Simulation summary

the a-SiO2–Pt3Cr interface was studied in r²SCAN (remark: a learned potential made the glass), where its effective workfunction Φ_eff equals 4.92 eV, its electrode work function (WF) after interface cleavage equals 4.95 eV and its unrelaxed W_ad equals 0.870 J/m².

the a-SiO2–CuW interface was studied in r²SCAN (remark: a learned potential made the glass), where its effective workfunction Φ_eff equals 4.08 eV, its electrode work function (WF) after interface cleavage equals 4.21 eV and its unrelaxed W_ad equals 0.893 J/m².

the a-ZrO2–SnV interface was studied in r²SCAN (remark: a learned potential made the glass; this method failed a lab check: effective work function on HfO₂), where its effective workfunction Φ_eff equals 4.20 eV.

Within r²SCAN, the a-HfO2–ReZr interface (remark: a learned potential made the glass; this method failed a lab check: effective work function on HfO₂) is found to have an effective workfunction Φ_eff of 3.55 eV.

the a-SiO2–NbPt interface was studied in r²SCAN (remark: a learned potential made the glass), where its effective workfunction Φ_eff equals 4.26 eV, its electrode work function (WF) after interface cleavage equals 4.27 eV and its unrelaxed W_ad equals 1.18 J/m².

FeTc on amorphous Al2O3 was studied in r²SCAN (remark: a learned potential made the glass; this method failed a lab check: effective work function on HfO₂), where its effective workfunction Φ_eff equals 4.36 eV.

Within r²SCAN, the a-ZrO2–Hf3Lu interface (remark: a learned potential made the glass; this method failed a lab check: effective work function on HfO₂) is found to have an effective workfunction Φ_eff of 3.64 eV.

Within r²SCAN, the a-HfSiO4–Sb3Mo interface (remark: a learned potential made the glass; this method failed a lab check: effective work function on HfO₂) is found to have an effective workfunction Φ_eff of 4.46 eV.

Within r²SCAN, the a-ZrO2–Zr3Al interface (remark: a learned potential made the glass; this method failed a lab check: effective work function on HfO₂) is found to have an effective workfunction Φ_eff of 3.68 eV.

Within r²SCAN, Re3Pt on amorphous ZrO2 (remark: a learned potential made the glass; this method failed a lab check: effective work function on HfO₂) is found to have an effective workfunction Φ_eff of 4.38 eV.

the a-SiO2–Ni interface was studied in r²SCAN (remark: a learned potential made the glass), where its effective workfunction Φ_eff equals 4.53 eV, its electrode work function (WF) after interface cleavage equals 4.51 eV and its unrelaxed W_ad equals 0.875 J/m².

Within r²SCAN, the a-Al2O3–Mo3Ba interface (remark: a learned potential made the glass; this method failed a lab check: effective work function on HfO₂) is found to have an effective workfunction Φ_eff of 3.40 eV.